- Ir(111) surface with a 1/4 ML (2×2) oxygen overlayer in fcc hollow sites, surface Ir atom (bonded to 9 Ir, and to O of the adsorbate; 1.2 Å below the adsorbate-free surface's top heavy atom) beside reacted MoOCl4 (split into Cl3MoO (on Ir and O) and Cl (on Ir)), coverage 0.98 per nm²: RPBE ΔSCF on r2SCAN+rVV10 geometries (remark: its lab check passed, but had no case like this; other products may be lower) binding energy of the Ir 4f7/2 photoemission line (zero at the Fermi level, calibrated using one measured line) 60.60 eV, Ir 4f7/2 binding energy shift relative to the substrate peak -0.21 eV